According to HSE06 hybrid DFT, a (110) film of NiCu4 (about 8 Å thick ({210} on the underlying cubic axes), with Co for the outermost Cu) has an average DOS within approximately ±0.2 eV of the Fermi level of 0.264 states/eV per atom, a spin polarisation near the Fermi level of -34.49 % and a maximum atom-resolved spin moment of 2.439 μ_B. According to DFT-LDA, O6 Sb1 Te1 Tl1 in P312 has a calculated largest spacing between adjacent energy levels near the Fermi level of 1.707 eV and a calculated gap between the highest occupied and lowest unoccupied levels of 1.707 eV. According to HSE06 hybrid DFT, a neutral vacancy on the gallium sublattice (site 1 of 4) in Al1 Ga2 N1 P2 in Cm (36-atom cell, from the pure elements) (remark: doubtful: it includes the strain energy of another functional's geometry) has an energy of formation of 1.10 eV. According to MACE-MPA-0 (machine-learned potential), a neutral indium-on-arsenic antisite (site 4 of 8) in ordered In$_{0.75}$Al$_{0.25}$As in Cm (48-atom cell, from the pure elements) has an energy of formation of 1.52 eV. According to HISS, La7Ir3 in P63mc has an average DOS within approximately ±0.4 eV of the Fermi level of 0.860 states/eV per atom. According to PBEsol+DMFT, Co5 V1 in Cmmm has a largest long-lived d-shell local moment in the paramagnetic state of 0.424 μ_B, a maximum short-time (τ = 0) d-shell moment of 1.854 μ_B and a quasiparticle mass enhancement factor m*/m$_b$ of 1.684. At the HSE06 hybrid DFT level, a neutral vacancy on the carbon sublattice in C2 Nb1 V2 in R$\bar{3}$m (35-atom cell) shows an average DOS within approximately ±0.4 eV of the Fermi level of 0.342 states/eV per atom. According to r2SCAN+D3(BJ)-ATM, ordered ZrAuAl$_{0.25}$Ga$_{0.75}$ in P$\bar{4}$3m has a highest zone-center phonon frequency of the computed cell of 293.2 cm⁻¹ and an enthalpy of mixing ΔH$_{mix}$ from the F$\bar{4}$3m end members ZrAuGa and ZrAuAl of -0.314 meV atom⁻¹. At the HSE06 hybrid DFT level, O6 Pb1 Sn1 Ti2 in Amm2 shows a cell length a of 3.795 Å, a lattice parameter b of 7.562 Å and a unit-cell parameter c of 9.531 Å. At the DFT (PBEsol) level, a Cr1 Ir1 Ni1(010) slab in P2$_1$/m (8.3 Å film) shows a surface energy per unit area of 2.76 J m-2. At the HSE12 level, a Ge1 Ni3 Ta2(10$\bar{1}$0) slab in P6$_3$/mmc (12.6 Å film) shows a work function Φ of 4.25 eV. According to r2SCAN meta-GGA, substitutional tantalum on the scandium site (13-fold site) in O1 P4 Sc5 in I4 (20% Ta) has an average DOS within approximately ±0.4 eV of the Fermi level of 0.433 states/eV per atom. At the HSE06 hybrid DFT level, an Al5 Ga1 Ni6(010) slab in Cmmm (6.1 Å film) (remark: doubtful: it includes the strain energy of another functional's geometry) shows a surface energy per unit area of 1.75 J m-2. According to GAM, an As2 La2 Pt1(10$\bar{1}$0) slab in P6$_3$/mmc (7.5 Å film) (remark: doubtful: it includes the strain energy of another functional's geometry) has a surface energy per unit area of 0.89 J m-2. At the r2SCAN meta-GGA level, a neutral niobium-on-gold antisite in Au2 Nb5 in I4/mmm (35-atom cell, Au-rich) shows an energy of formation of 0.96 eV. At the optPBE-vdW level, a neutral vacancy on the platinum sublattice in Co2 Fe2 Ni3 Pt1 in Pmm2 (32-atom cell) shows an average DOS within approximately ±0.4 eV of the Fermi level of 0.918 states/eV per atom, a spin polarisation near the Fermi level of -51.37 %, a total spin moment m$_s$ of the cell of 43.87 μ_B and a maximum atom-resolved spin moment of 2.901 μ_B.